| Compound | Symmetry | Case | experiment | Theory | Result |
|---|---|---|---|---|---|
| monoclinic Sr2Bi2O2S3 | C2/m, monoclinic | Ge incorporated on the Bi sublattice (Ge_Bi) | - | r²SCAN, against HSE06's band edges | donor CTL below the CB minimum 1.35 eV; defect acceptor level above the valence band edge 0.73 eV; deepest defect level measured from the nearest band edge 0.73 eV |
| orthorhombic Cd2InAsTe2 | Pmn21, orthorhombic | - | - | r²SCAN+rVV10 | magnetization M 0.00 μB/atom |
| Nb2O5 | C2/m | - | Nb2O5 (amorphous): band gap 3.4 eV | hybrid DFT (HSE06) | theoretical bandgap energy 0.67 eV |
| WNi8Sb | R-3m | - | - | DFT (r2SCAN) | compression modulus 214 GPa |